First-principles data

compound	system	method	remark	Marcus barrier height for electron trapping at the defect with charge +6 [eV]
m-hafnium(IV) oxide	substitutional P impurity at the O site (PO), O site type: 3 × Hf at mean 2.08 Å, spin polarization 1 μB at q = +6 and 0 μB at q = +5, metastable minimum used for q = +5	DD-r2SCAN	it has rearranged away from the named sites; one charge is never the lowest (negative U); an unsure charge correction; one vibration describes it poorly; such barriers missed their lab check, and real ones can be far lower	0.65